{"compound": "Bi2Mg5Sb8", "space_group": "I4122, #98", "method": "r²SCAN+rVV10", "mass per unit volume [g cm⁻³]": 5.38, "formation energy with respect to competing phases [meV/atom]": 67, "cohesive energy Ec [eV atom⁻¹]": 2.65}
{"compound": "ScHgPb", "space_group": "F-43m", "method": "r2SCAN meta-GGA", "mass per unit volume [g cm⁻³]": 9.41, "formation energy with respect to competing phases [meV/atom]": 217, "cohesive energy Ec [eV atom⁻¹]": 2.57, "density of states at the Fermi level [per eV per atom]": 0.75}
{"compound": "Li2Pd", "space_group": "R-3m, #166", "method": "optB86b-vdW", "mass per unit volume [g cm⁻³]": 4.35, "formation energy with respect to competing phases [meV/atom]": 93, "density of states at the Fermi level [per eV per atom]": 0.32}
{"compound": "Ag2BeSe4Si", "space_group": "Pmn21, #31", "method": "r2SCAN meta-GGA", "mass per unit volume [g cm⁻³]": 5.26, "formation energy with respect to competing phases [meV/atom]": 48, "cohesive energy Ec [eV atom⁻¹]": 3.49}
{"compound": "CdInMg5NaO8", "space_group": "P1, #1", "method": "r2SCAN meta-GGA", "mass per unit volume [g cm⁻³]": 4.98, "formation energy with respect to competing phases [meV/atom]": 70, "cohesive energy Ec [eV atom⁻¹]": 4.66}
{"compound": "1T-TiTe2", "space_group": "P-3m1", "method": "r2SCAN meta-GGA", "mass per unit volume [g cm⁻³]": 5.82, "formation energy with respect to competing phases [meV/atom]": -36, "cohesive energy Ec [eV atom⁻¹]": 3.90, "density of states at the Fermi level [per eV per atom]": 0.39, "experiment": "density 6.26 g/cm³ (CdI2 type, X-ray diffraction), cohesive energy 3.84 eV per atom (heats of formation)"}
{"compound": "Sc6MoO12", "space_group": "R-3", "method": "r2SCAN meta-GGA", "mass per unit volume [g cm⁻³]": 4.31, "formation energy with respect to competing phases [meV/atom]": 9, "cohesive energy Ec [eV atom⁻¹]": 6.86}
{"compound": "AsNaS4Zn", "space_group": "I-4, #82", "method": "r²SCAN+rVV10", "mass per unit volume [g cm⁻³]": 2.85, "formation energy with respect to competing phases [meV/atom]": 90, "cohesive energy Ec [eV atom⁻¹]": 3.20}